First-principles data

At the HSE06 on r2SCAN+rVV10 geometries level, a freestanding (001)-oriented Hf$_{0.5}$Zr$_{0.5}$O$_{2}$ thin film 2 cation layers thick, cut from the ferroelectric orthorhombic Pca2_1 phase (c as the polar axis, Hf layers alternating with Zr layers, 26 Å² surface cell with 2 H$_{2}$O added to each side and 1 H⁺ removed from the positive side and placed on the negative side) (remark: not checked against measurements; sensitive to the arrangement of H; the k-mesh can miss a band edge) shows an ionisation energy (polarization's positive face) of 6.81 eV, an ionisation energy (polarization's negative face) of 6.95 eV, an electron affinity (polarization's positive face) of 0.92 eV, an electron affinity (polarization's negative face) of 1.06 eV and a calculated band gap (counting any surface states) of 5.89 eV.
At the r2SCAN+rVV10 level, the reaction H(surface) + 1/2 I2(g) → I(surface) + 1/2 H2(g) on Si$_{0.5}$Ge$_{0.5}$(100)-(2×1) with one H per dimer atom, after substituting I for 1.6 H per nm² (1.23 nm^2 surface supercell) (remark: this method missed its lab check on metals; one random arrangement of the alloy) shows a mean reaction energy (from zero up to this coverage) of -1.05 eV.
At the GGA-PBEsol level, SrZrO$_{3}$ in its perovskite form (Pnma phase, (001) film biaxially strained by 0%, pseudocubic setting with a ≤ b) (remark: the same calculation in PBEsol on the r2SCAN+rVV10 structure missed its lab check) shows an optical permittivity along a of 4.68, an optical permittivity along b of 4.65 and an optical permittivity along c of 4.68.
According to rev-vdW-DF2, the band of the bend of OH bonded to Si (the higher in wavenumber of 2 such; one mode per cell) at the reacting site after the step O-HfCl3* + NH3 → O-HfCl2(NH2)* + HCl (earlier: HfCl4 binds at O-H and loses Cl as HCl) on alpha-cristobalite SiO$_{2}$ (101) surface carrying 4.9 × 10¹⁴ single silanols/cm² (supercell cross-section 1.6 nm²) (remark: such values missed their lab check in r2SCAN+rVV10; the product may have lower forms) has a harmonic wavenumber of 1141 cm-1.
At the PBEsol on r2SCAN geometries level, scandium-site gold (Au$_{\mathrm{Sc}}$) in Al-Sc compound Al$_{3}$Sc (space group Pm$\bar{3}$m, No. 221) (remark: not checked against measurements) shows a solution energy (against bulk Au and bulk Sc) of 2.39 eV.
At the GGA-PBEsol level, wurtzite Ga$_{0.75}$Sc$_{0.25}$N with 25% Al on the cation sublattice (no applied stress, one SQS realization with cell contents Ga$_{24}$Sc$_{12}$Al$_{12}$N$_{48}$, uniformly poled (one domain)) (remark: not checked against measurements) shows a piezoelectric constant e33 of 1.76 C/m², a piezoelectric constant e31 of -0.58 C/m², a piezoelectric constant e15 of -0.27 C/m² and a piezoelectric constant e31,f of a clamped film of -1.42 C/m².
At the B2GP-PLYP-D3(BJ)//ωB97X-D3(BJ) level, the gas-phase dissociation GaMe(NCO) → Ga(NCO) + CH3 (remark: not checked against measurements) shows a bond dissociation energy at 0 K of 0.90 eV.
At the ωB97X-D3(BJ) level, gaseous YCl2(NHMe) (name: dichloro(methylamido)yttrium) shows a Y-Cl distance (center to ligand) of 2.463 Å, a Y-N distance of 2.097 Å, a Cl-Y-Cl angle of 128 degrees and a Cl-Y-N angle of 116 degrees.
At the rev-vdW-DF2 level, the band of the P-H stretch of PH2 bonded to Si (2 modes per cell) at the reacting site after the step PH3(g) → PH2* + H* (at two bonded surface atoms (bare Si and bare Si)) on otherwise hydrogen-covered silicon (110) face (supercell cross-section 1.3 nm²) (remark: the product may have lower forms) shows a mean length of the stretching bonds of 1.432 Å.
According to HSE, silicon-site rhodium (Rh$_{\mathrm{Si}}$) in zinc-blende SiC (global-minimum configuration found for each charge state) (remark: not checked against measurements) has a relaxation volume (charge +1, Fermi level at the valence band top) of 4.1 Å³, a relaxation volume (charge +1, Fermi level at the conduction band bottom) of 3.7 Å³, a slope of the formation energy with tensile biaxial strain in the (001) plane (charge +1, Fermi level at the valence band top) of -78 meV/% and a slope of the formation energy with tensile strain under uniaxial stress along [110] (charge +1, Fermi level at the valence band top) of -41 meV/%.
According to GGA-PBEsol, the Zr-Ag compound Zr$_{2}$Ag (space group I4/mmm, No. 139) (crystal structure from r2SCAN) has a mean Fermi velocity of 4.89 ×10⁵ m/s.
According to DD-r2SCAN, Hg on Al's site in wurtzite AlN (space group P63mc) (net spin 2 μB at charge +1 and 1 μB at charge 0) (remark: such values missed their lab check) has an emission width at 0 K (electron capture at charge +1) of 0.43 eV and an emission width at 0 K (hole capture at charge 0) of 0.40 eV.
According to transition-state theory on r2SCAN+rVV10, a single Co adatom on the Cu(100) surface alloy with 25 at.% Ni in the outermost layer (remark: not checked against measurements; the added element's arrangement is assumed; the prefactor is assumed, and may be tenfold off) has a rate per path of exchange with a surface atom (25 °C) of 0.00059 s⁻¹, a rate per path of exchange with a surface atom (100 °C) of 0.89 s⁻¹, a rate per path of exchange with a surface atom (250 °C) of 3800 s⁻¹ and a rate per path of exchange with a surface atom (400 °C) of 390000 s⁻¹.
According to rev-vdW-DF2, the surface dissociation step SiHI$_{2}$* + * → SiHI* + I* on Co/Si-terminated CoSi(100) (remark: this method missed its lab check) has an activation barrier from the adsorbed reactant of 0.09 eV.
At the PBE0-D3(BJ) level, the gas-phase reaction SiI4 + H2S → SiI3(SH) + HI (remark: not checked against measurements; the barrier from the reactants' complex may be much higher) shows an activation enthalpy at 298 K (one step, from separated reactants) of 114.3 kJ/mol and an activation entropy at 298 K and 1 bar (one step, from separated reactants) of -134 J/(mol K).
At the r2SCAN+rVV10 level, the reaction Si-O + H2O → Si-OH + H-O of one molecule with one Si-O bond in amorphous silicon oxycarbide with 9% C and no H (modelled as Si42C10O64) (at one 1.63 Å bond picked as typical, with the attacked Si bonded to 4 O, and the leaving O to 2 Si at an angle of 134° to the bond) (remark: not checked against measurements; the glass is a bond-switching model) shows an energy of the molecule beside the bond before it reacts (relative to the free gas and the empty glass) of -0.20 eV.
At the HISS level, near-interfacial O_i defect in an a-Al$_{2}$O$_{3}$/a-InGa$_{3}$Zn$_{2}$O$_{8}$ stack (6.4 Å into the amorphous InGa3Zn2O8 from interface 2, bonded to 1 O at charge +2, bonded to 1 Ga + 2 In + 1 Zn at charge -2) (remark: one site in one model; the defect moves or rebonds away from this site; the same calculation in HSE06 missed its lab check) shows a transition level above valence band of amorphous InGa3Zn2O8 (+1/0) of 1.53 eV and a transition level above valence band of amorphous InGa3Zn2O8 (0/-2) of 2.20 eV.
According to ωB97X-D3(BJ), gaseous ZrCp(NH2)3 (name: triamido(cyclopentadienyl)zirconium) has a shortest Zr-C distance (center to ligand) of 2.492 Å, a longest Zr-C distance (center to ligand) of 2.561 Å, a Zr-N distance (center to ligand) of 2.057 Å, a smallest Cp-Zr-N angle of 109 degrees, a largest Cp-Zr-N angle of 125 degrees and a smallest N-Zr-N angle of 100 degrees.
According to transition-state theory on HSE06-D3(BJ)//r2SCAN+rVV10, the reaction C5H7O2* + H2 → Hacac + H* at a full inhibitor layer of acetylacetone (enol) (bound by Hacac + OH* → C5H7O2* + H2O; 2.8 per nm²) on wz-CoO(0001) with 5.7 bridging OH nm⁻², as a model of the native oxide on cobalt (10 Pa gas pressure, 1.40 nm² cell) (remark: r2SCAN+rVV10 missed its lab check on layers' densities and losses; a higher saddle may lie on the way) has a log10 of the net rate per site in s⁻¹, ignoring competing reactions (150 °C) of -13.1, a log10 of the net rate per site in s⁻¹, ignoring competing reactions (250 °C) of -9.2, a log10 of the net rate per site in s⁻¹, ignoring competing reactions (350 °C) of -6.9 and a log10 of the net rate per site in s⁻¹, ignoring competing reactions (450 °C) of -5.4.
According to PBEsol + Boltzmann transport with electron-phonon scattering, Li (space group Im$\bar{3}$m, No. 229) (remark: the same calculation in r2SCAN missed its lab check on Hall coefficients for a constant mean free path) has an ordinary weak-field Hall coefficient at 295 K (negative if electron-like) of -1.39 ×10⁻¹⁰ m³/C and a phonon-limited Hall mobility at 295 K of 13 cm²/(V s).
According to DFT-LDA, Sr-doped tetragonal (P42/nmc) ZrO$_{2}$ with Sr on 3.12% of cation sites and compensating vacancies on 1.56% of O sites (lattice-matched to the polar phase's (001) plane under 0% biaxial strain, own minimum-energy orientation, cation disorder from a single Zr$_{31}$SrO$_{63}$ SQS) (remark: the same calculation in r2SCAN+rVV10 missed its lab check) has an energy relative to the polar Pca21 film of 14.9 meV per formula unit.
According to LAK on r2SCAN geometries, an O atom (neighbours Zn at 1.84 Å (which has 4 O), Zn at 1.91 Å (4 O), In at 2.03 Å (5 O); 2.3 Å from the defect) at an O vacancy holding one H (charge -1; as H on metal; the missing O was bonded to 2 In and 1 Zn; nearest metals In at 1.8 Å, In at 1.8 Å, Zn at 2.0 Å, Ga at 3.0 Å and Ga at 3.4 Å) in InGaZnO$_{4}$ (amorphous, quench rate = 3 K/ps) (remark: such values missed their lab check; a learned potential made the glass; metals trap two of the electrons, and in HSE06 such forms are almost never as stable as charge +1) has a quadrupole coupling C_Q of ¹⁷O of 4.59 MHz and a field-gradient asymmetry η of 0.39.
At the PBEsol on r2SCAN geometries level, the recoil ejection of Al from the surface of pristine aluminum (111) surface (kick 50° from the outward normal at a random open azimuth to the Al atom, which has 9 Al-Al bonds to the surface and is outermost, 0.83 nm² cell at 0 K) (remark: the same calculation in r2SCAN missed its lab check on differences between elements' cohesive energies) shows a frozen-atom removal energy (to take neutral Al far away with every atom frozen) of 4.41 eV.
According to r2SCAN with HSE06 band edges, oxygen in an interstitial position (O$_{\mathrm{i}}$) in alpha-Si$_{3}$N$_{4}$ (remark: a lower state may be missing; the host's gap may be too narrow) has a transition level above valence band (+1/0) of 1.02 eV, a transition level below conduction band (+1/0) of 5.11 eV, a transition level above valence band (0/-2) of 2.65 eV and a transition level below conduction band (0/-2) of 3.48 eV.
According to RPBE on rescaled r2SCAN geometries, a free-standing 1.12 nm thick (110) film of Mo (space group Im-3m) (5 atomic layers, 300 K, current along [1-1-1]) (remark: not checked against measurements) has a ballistic conductance per width of 19.7 G₀/nm, a ballistic conductance per cross-sectional area of 1.36 ×10¹⁵ S/m², a ratio to the bulk's ballistic conductance per area of 1.11 and a ratio to the bulk's conductivity (at the same constant relaxation time) of 0.930.
At the GGA-PBEsol level, S on the Si site at the (110) twin boundary in MnP-type NiSi (one solute per 0.68 nm² of boundary area) (remark: not checked against measurements; the fracture surfaces are metastable) shows a Rice-Wang change in the work of separation per solute atom (negative if embrittling) (solute left where the cleavage finds it) of -1.12 eV.
At the r2SCAN+rVV10 level, one N2 molecule in borophosphosilicate glass with three B and two P to 14 Si (modelled as Si28B6P4O75) (at one cell's lowest site, centred 3.05 Å from the nearest atom of the undisturbed glass, closest contact N to O 2.91 Å, at rest) (remark: the glass is a bond-switching model) shows a Bader charge of the molecule of -0.01 e, a bond length in the molecule of 1.112 Å, a largest displacement of an atom of the glass of 0.06 Å and a strain energy of the glass of 0.01 eV.
At the rev-vdW-DF2 level, the reaction Ru(dmbd)(CO)3* → Ru(CO)3* + dmbd* on Ru(0001) precovered with 5.0 O per nm² (1.59 nm² cell, dmbd: 2,3-dimethylbutadiene) (remark: this method missed its lab check on clean surfaces' barriers; the layer rearranges into a higher form than its reference, and a lower one may exist; a lower path may have been missed; only an estimate, as no saddle converged; further bonds break past the saddle) shows an activation barrier from the adsorbed reactant of 2.18 eV and an energy of the transition state relative to the gas-phase reactant of -0.83 eV.
According to r2SCAN with HSE06 band edges + a polaron self-interaction correction, tin-site boron (B$_{\mathrm{Sn}}$) in cassiterite (SnO$_{2}$) (chemical potentials referenced to the elemental phases) (remark: not checked against measurements) has a formation energy with Fermi level in mid gap of 3.18 eV and a most stable charge with Fermi level in mid gap of 0.00 e.
At the LAK on r2SCAN geometries level, R3m-structured InGaZnO$_{4}$ with 4.9×10²⁰ Sb atoms per cubic centimeter in place of 4% of its Ga atoms (layered Ga/Zn ordering, periodically repeated neutral impurities, r2SCAN lattice of the pure host crystal, spin-orbit coupling not included) (remark: not checked against measurements) shows a calculated mean energy of the Sb s level in the gap (above the valence band edge) of 1.74 eV, a calculated bottom of the Sb s level in the gap (above the valence band edge) of 1.66 eV, a calculated top of the Sb s level in the gap (above the valence band edge) of 1.79 eV, a filling of the Sb s level in the gap of 100 % and a share on Sb of the Sb s level in the gap of 30 %.
According to r2SCAN+rVV10, a freestanding (101)-oriented ZrO$_{2}$ thin film 8 cation layers thick, cut from the ferroelectric orthorhombic Pca2_1 phase (c as the polar axis, uptake of 3 H$_{2}$O per surface plus transfer of 1 H⁺ from the positive to the negative surface, cell area 37 Å²) (remark: not checked against measurements) has a surface energy (mean of both faces, relative to the crystal and free H2O at 0 K) of -0.11 J/m², an energy relative to the bulk monoclinic (P21/c) phase and free H2O at 0 K of 4.2 meV per cation, an energy of the crystal that it was cut from relative to the bulk monoclinic (P21/c) phase of 34.8 meV per cation and an energy change from the bare film (per cell, taking up H2O, negative if favorable) of -10.409 eV.
According to scalar-relativistic r2SCAN, the isolated neutral La–Ir diatomic system (lowest state found, E(AB) − E(A) − E(B)) (remark: not checked against measurements) has an interaction energy (0.4 Å apart) of 9053.9 eV, an interaction energy (0.45 Å apart) of 6309.3 eV, an interaction energy (0.5 Å apart) of 4547.1 eV, an interaction energy (0.6 Å apart) of 2504.6 eV, an interaction energy (0.7 Å apart) of 1430.6 eV and an interaction energy (0.8 Å apart) of 852.7 eV.